Simulation summary

- (1 1 0)-oriented Ni3InAl2 surface (P4/mmm), slab thickness = 4.1 Å: DFT (r2SCAN) work function 4.67 eV
- Co5GaBC (Imm2): DFT (r2SCAN) (remark: doubtful) shear modulus (Hill average) 90.32 GPa, Young's modulus (Hill average) 235.8 GPa, energy of mixing from Co5GaB2 and Co5GaC2 in the Immm structure 7.145 meV/atom, Poisson's ratio (Hill average) 0.305, longitudinal speed of sound in a polycrystal 6.235 km/s, transverse speed of sound in a polycrystal 3.302 km/s
- (1 1 0)-oriented Ba4AsSe2 surface (Cmcm), slab thickness = 8.7 Å: DFT-PBEsol work function 2.04 eV
- HfTiSe3Te (P21/m), Sb substituting for Ti, site fraction 1/4: vdW-DF-cx (remark: doubtful: the average over energy may be far from the value at the Fermi level itself, and can even change the other way) density of states within about 0.4 eV of the Fermi level 0.257 states/eV per atom
- MgZnSiGeO6 (Cm): DFT (LDA) volume 8.6 Å³/atom
- YScInN3 (P4/nmm), (001) surface, 13.9 Å film: DFT (r2SCAN) electron affinity 2.52 eV
- Fe2PdMnCo5 (Cm): PET-OMat-S (machine-learned potential) transverse speed of sound in a polycrystal 3.558 km/s, elastic Debye temperature 519.8 K
- Cu4In3AlO8 (C2/m), neutral In-site vacancy (site 1 of 2), 32-atom supercell, referenced to the pure elements: MACE-MPA-0+D3(BJ) (machine-learned potential) defect formation energy 4.74 eV
- (1 1 0)-oriented Cs2Zn2STe2 surface (C2/m), slab thickness = 4.1 Å: DFT-PBEsol surface energy 0.19 J/m2
- B2 RuAl (Pm-3m), As substituting for Ru, 6.25% As: DFT (r2SCAN) lattice constant a 2.992 Å, mean distance from the doped site to its 8 nearest neighbours 2.728 Å, change in volume per atom 1.041 %
- (11-20)-oriented Sc4PtAu2Zn surface (R-3m), slab thickness = 11.7 Å: vdW-DF2 density of states within about 0.2 eV of the Fermi level 0.913 states/eV per atom
- NaTaOCl4 (C2/m), freestanding sheet, number of layers: 1: MACE-MPA-0+D3(BJ) (machine-learned potential) cleavage energy 0.21 J/m2